Computed values

- hexagonal BaAgAs in P6₃/mmc, point defect V_As⁰, 24-atom cell, from the pure elements: DFT (r2SCAN) defect formation energy 3.45 eV
- cubic VZn₃ in Pm3̄m, point defect In_Zn, 1 in 24: r²SCAN+SOC average DOS within approximately ±0.4 eV of the Fermi level 0.461 states/eV per atom
- rhombohedral EuSrAsI in R3m: DFT (PBEsol) formation energy -1.52 eV atom⁻¹
- orthorhombic NbPt₂Al₃ in Pmc2₁, (110) slab, 3.7 Å film: DFT (PBE) work function φ 4.11 eV